Within r2SCAN, perovskite KZnF3 in Pm-3m (biaxially strained by +1.5% in the (001) plane) is found to have an energy relative to the unstrained cell of 2.538 meV/atom and a mean in-plane stress, positive in tension of 2.271 GPa.
CaS3 in Aea2 (biaxially strained by -2.25% in the (001) plane) was studied in vdW-DF2, where its energy relative to the unstrained cell equals 4.721 meV/atom and its mean in-plane stress, positive in tension equals -1.418 GPa.
Ge4C in R3m (+2% biaxial strain in the (0001) plane) was studied in PET-OMat-S (machine-learned potential), where its energy relative to the unstrained cell equals 7.006 meV/atom and its mean in-plane stress, positive in tension equals 2.871 GPa.
Within LDA, cristobalite-type BAsO4 in I-4 (+2.4% biaxial strain in the (110) plane) is found to have an energy relative to the unstrained cell of 4.767 meV/atom and a mean in-plane stress, positive in tension of 2.930 GPa.
Within r2SCAN+D3(BJ), BiSbAlS4Br in Cm (biaxially strained by -2.4% in the (001) plane) is found to have an energy relative to the unstrained cell of 8.161 meV/atom and a mean in-plane stress, positive in tension of -2.341 GPa.
Within r2SCAN, Mg2CuAlSe4 in I-42m (biaxially strained by +3% in the (100) plane) is found to have an energy relative to the unstrained cell of 7.916 meV/atom and a mean in-plane stress, positive in tension of 1.733 GPa.
Within mBEEF, ScGa2AlN4 in Cmmm (+2% biaxial strain in the (010) plane) is found to have an energy relative to the unstrained cell of 9.021 meV/atom and a mean in-plane stress, positive in tension of 5.922 GPa.
BeO in P42/mnm (+2% biaxial strain in (110), no Poisson relaxation) was studied in PBEsol, where its energy relative to the unstrained cell equals 8.505 meV/atom and its mean in-plane stress, positive in tension equals 9.888 GPa.
Within r2SCAN, calcite CaCO3 (+2.25% biaxial strain in (10-10), no Poisson relaxation) is found to have an energy relative to the unstrained cell of 5.927 meV/atom and a mean in-plane stress, positive in tension of 3.739 GPa.
wurtzite GaP in P63mc (+1.5% biaxial strain in the (10-10) plane) was studied in LDA, where its energy relative to the unstrained cell equals 5.332 meV/atom and its mean in-plane stress, positive in tension equals 2.828 GPa.
Within SCAN+rVV10, IrAsTe in Pmn21 (+2% biaxial strain in (100), no Poisson relaxation) is found to have an energy relative to the unstrained cell of 17.71 meV/atom and a mean in-plane stress, positive in tension of 6.783 GPa.
Within HSE06, SnSiGe2 in P3m1 (+3% uniaxial deformation along [1-100]) is found to have an energy relative to the unstrained cell of 9.364 meV/atom and a uniaxial stress, positive in tension of 3.245 GPa.
Within rev-vdW-DF2, CdCN2 in R-3m (+1% biaxial strain in (0001), no Poisson relaxation) is found to have an energy relative to the unstrained cell of 1.390 meV/atom and a mean in-plane stress, positive in tension of 1.613 GPa.
ErPtBi in F-43m (+1% biaxial strain in the (001) plane) was studied in CHGNet 0.3.0 (machine-learned potential), where its energy relative to the unstrained cell equals 1.011 meV/atom and its mean in-plane stress, positive in tension equals 0.659 GPa.
spinel ZnGa2O4 (-1.5% uniaxial deformation along [110]) was studied in r2SCAN, where its energy relative to the unstrained cell equals 1.779 meV/atom and its uniaxial stress, positive in tension equals -3.697 GPa.
GaAl3BAs5 in R3m (biaxially strained by -1.5% in the (0001) plane) was studied in PET-OMat-S (machine-learned potential), where its energy relative to the unstrained cell equals 4.861 meV/atom and its mean in-plane stress, positive in tension equals -2.427 GPa.